We ran r2SCAN+D3(BJ) on ReWS2Se2 [Pm, #6] and found that its average distance from the Re site to its 6 nearest neighbors is 2.498 Å.